First-principles data

## the gas-phase reaction Ga(NHtBu)3 → Ga(NHtBu)2 + NHtBu
r2SCAN-D4//PBE0-D3(BJ) results
remark: not checked against measurements
BDE_298: 311.3 kJ mol⁻¹

## gas-phase reaction Ru(MeCp)(dmpd) → Ru(MeCp) + dmpd, dmpd: 2,4-dimethylpentadienyl
CCSD(T)//PBE0-D3(BJ) results
remark: not checked against measurements
BDE_298: 538.7 kJ mol⁻¹

## the gas-phase reaction GeH3(nPr) → GeH3 + nPr
r2SCAN-D4//PBE0-D3(BJ) results
BDE_298: 286.0 kJ mol⁻¹

## gas-phase reaction SiCl3(Me-amd) → SiCl3 + Me-amd, Me-amd: N,N'-dimethylacetamidinato
r2SCAN-D4//PBE0-D3(BJ) results
remark: not checked against measurements
BDE_298: 386.0 kJ mol⁻¹

## the gas-phase reaction Zr(MeCp)(OtBu)3 → Zr(MeCp)(OtBu)2 + OtBu
PBE0-D3(BJ) results
remark: not checked against measurements
BDE_298: 436.3 kJ mol⁻¹
entropy of reaction, ΔS_rxn (T = 298 K, P = 1 bar): 196 J/(mol K)

## gas-phase reaction AlCl2(OH) → AlCl(OH) + Cl
CCSD(T)//PBE0-D3(BJ) results
remark: not checked against measurements
BDE_298: 486.1 kJ mol⁻¹

## the gas-phase reaction LaCp3(NH3) → LaCp3 + NH3
CCSD(T)//PBE0-D3(BJ) results
remark: not checked against measurements
BDE_298: 77.8 kJ mol⁻¹

## gas-phase reaction MoH6 → MoH5 + H
ωB97M-V//PBE0-D3(BJ) results
remark: not checked against measurements
BDE_298: 253.9 kJ mol⁻¹
reaction Gibbs energy, ΔrG, at T = 298 K and p = 1 bar: 215 kJ mol⁻¹
reaction Gibbs energy, ΔrG, at T = 500 K and p = 1 bar: 188 kJ mol⁻¹
reaction Gibbs energy, ΔrG, at T = 700 K and p = 1 bar: 159 kJ mol⁻¹